amorphous In-Zn oxide (In:Zn = 5:1), O atom (bonded to 3 In; 3.30 Å from the defect) at interstitial H (charge +1; as a hydroxyl; nearest metals In at 2.7 Å, Zn at 2.7 Å, In at 2.8 Å, In at 2.9 Å and In at 3.2 Å) | r2SCAN (remark: not checked against measurements; a learned potential made the glass; includes a lasting rearrangement of the glass; without the cell's charged background, about 0.2 eV higher per unit of positive charge; with the core hole its sign may differ) | initial-state ΔBE(O 1s) vs. the O mean in the defect-free film 0.23 eV | defect-induced initial-state shift in the O 1s binding energy of the same atom -0.05 eV
amorphous In-Ga-Zn oxide (In:Ga:Zn = 2:3:1), O atom (bonded to 2 Ga and 1 Zn; to 2 Ga and 2 Zn without the defect; 2.23 Å from the defect) at an O vacancy (charge +2; the missing O was bonded to 1 In and 2 Ga; nearest metals Ga at 2.4 Å, In at 2.5 Å, Ga at 3.4 Å, In at 3.4 Å and Ga at 3.4 Å) | r2SCAN (remark: not checked against measurements; a learned potential made the glass; includes a lasting rearrangement of the glass; without the cell's charged background, about 0.2 eV higher per unit of positive charge; with the core hole its sign may differ) | initial-state ΔBE(O 1s) vs. the O mean in the defect-free film -0.07 eV | defect-induced initial-state shift in the O 1s binding energy of the same atom 0.19 eV